First-principles data

Calculations on KIO2F2 (Pca21) with r2SCAN yield a calculated minimum direct band gap of 4.77 eV and a calculated energy gap including spin-orbit interaction of 4.51 eV.
Calculations on Au₄HfSc₃ (R3̄m, no. 166) with r2SCAN yield a bandwidth of hyperbolic dispersion of 0.00 eV and a mean ε2 over 800–2500 nm (interband only, no Drude term) of 22.
Calculations on MoPbBr₆ (C2/m, no. 12) with r2SCAN+U+rVV10 yield an E_hull of 92 meV atom⁻¹, a crystallographic density Dx of 4.91 g/cm³ and a formation energy per atom including spin-orbit coupling of -0.720 eV per atom.
With r2SCAN+U, we obtain for VCs₂F₄ (I4/mmm, no. 139) an electron effective mass m* of 0.47 m_0.
With HSE06, we obtain for C₁₄H₁₅N₅O₄ (P1̄, no. 2) a calculated bandgap energy of 1.9 eV.
With r2SCAN, we obtain for AlIrNiNb (I4̄m2, no. 119) a volume of 14 Å^3/atom.
With r2SCAN, we obtain for CeY3S6 (P21/m) an electron effective mass m* of 0.84 m_0.
Calculations on Pd₂ZrSc (P4/mmm, no. 123) with r2SCAN yield an electron occupation of the 3d subshell per scandium atom of 1.7, an occupied Sc 3d band center relative to the Fermi level of -2.54 eV, an electron occupation of the 4d subshell per zirconium atom of 2.9, an occupied Zr 4d band center relative to the Fermi level of -2.22 eV, an electron occupation of the 4d subshell per palladium atom of 9.2 and an occupied Pd 4d band center relative to the Fermi level of -3.73 eV.
Calculations on spinel Rh₂MgO₄ (Fd3̄m, no. 227) with r2SCAN yield an average Bader charge of Mg of 1.75 e, an average Bader charge of Rh of 1.36 e and an average Bader charge of O of -1.12 e.
Calculations on BaOs(PO4)2 (C2/m) with r2SCAN yield a Ba-site Vzz of -14.1 ×10²¹ V/m², a η of the EFG at Ba of 0.10, a Ba NQCC (absolute value) of 80.7 MHz, a highest-frequency Ba NQR line of 40.4 MHz, a P-site Vzz of -2.86 ×10²¹ V/m² and a η of the EFG at P of 0.12.
With HSE06, we obtain for HgCu₂SiTe₂Se₂ (C2, no. 5) a calculated minimum direct band gap of 0.84 eV, a calculated energy gap including spin-orbit interaction of 0.73 eV and a calculated lowest direct bandgap including spin-orbit interaction of 0.73 eV.
With r2SCAN+U, we obtain for Ce4CI2BrCl2 (C2/m) a calculated energy gap including spin-orbit interaction of 0.00 eV.
Calculations on MgCuBa₂Sb₂F₁₄ (P1̄, no. 2) with r2SCAN+U yield a magnitude of the Cu spin magnetic moment with spin-orbit coupling of 0.79 μ_B and a net spin moment with SOC of 1.00 μB per formula unit.
With r2SCAN, we obtain for NbFe5 (F-43m) a reflection dip wavelength λ_dip of 470 nm and a R at the reflectance dip of 49 %.
With r2SCAN+U, we obtain for nickel gallate (NiGa₂O₄) (Cm, no. 8) an E_hull of 19 meV atom⁻¹ and a crystallographic density Dx of 6.14 g/cm³.
Calculations on Ni3Te2 (C2/m) with r2SCAN+rVV10 yield an absorption cross section per unit volume of a small sphere in water from 400 to 700 nm of 23 μm²/μm³ and an absorption cross section per unit volume of a small sphere in water from 700 to 1350 nm of 10 μm²/μm³.
With r2SCAN, we obtain for Cd₄SrLi₈ (I4/mmm, no. 139) an average Bader charge of Li of 0.84 e, an average Bader charge of Sr of 1.27 e and an average Bader charge of Cd of -2.01 e.
Calculations on MgZn4Co6O16 (Cm) with r2SCAN+U yield an onset of opposite-spin states below the top of the valence band of 0.01 eV and a fully spin-polarised energy range at the bottom of the conduction band of 0.90 eV.
With r2SCAN, we obtain for Al₃AuPt₄La₂ (P4̄m2, no. 115) an imaginary part of the dielectric constant due to interband transitions at 0.5 eV of 108, an imaginary part of the dielectric constant due to interband transitions at 0.75 eV of 63, an imaginary part of the dielectric constant due to interband transitions at 1 eV of 39, an imaginary part of the dielectric constant due to interband transitions at 1.25 eV of 25, an imaginary part of the dielectric constant due to interband transitions at 1.5 eV of 19 and an imaginary part of the dielectric constant due to interband transitions at 2 eV of 14.
With r2SCAN, we obtain for AuTa₅ (Cmmm, no. 65) an average Bader charge of Ta of 0.31 e and an average Bader charge of Au of -1.56 e.
Calculations on Ir₅Nb (Cmmm, no. 65) with r2SCAN yield a reflectance at 450 nm of 65 %, a reflectance at 550 nm of 66 %, a reflectance at 633 nm of 66 % and a reflectance at 650 nm of 66 %.
Calculations on Mg2PdSn2 (C2/m) with r2SCAN yield an imaginary part of the dielectric constant due to interband transitions at 0.5 eV of 53, an imaginary part of the dielectric constant due to interband transitions at 0.75 eV of 39, an imaginary part of the dielectric constant due to interband transitions at 1 eV of 29, an imaginary part of the dielectric constant due to interband transitions at 1.25 eV of 21, an imaginary part of the dielectric constant due to interband transitions at 1.5 eV of 20 and an imaginary part of the dielectric constant due to interband transitions at 2 eV of 23.
With r2SCAN, we obtain for Ca₄AsS₂Br (I4/mmm, no. 139) a r2SCAN Eg w/o SOC of 1.68 eV.
Calculations on ZnCa₂As₂ (Cmc2₁, no. 36) with r2SCAN yield an electron occupation of the 3d subshell per zinc atom of 10, a band center ε_3d − E_VBM of occupied Zn states of -7.16 eV, an electron occupation of the 4s subshell per arsenic atom of 1.8, a band center ε_4s − E_VBM of occupied As states of -10.37 eV, an electron occupation of the 4p subshell per arsenic atom of 4.9 and a band center ε_4p − E_VBM of occupied As states of -1.98 eV.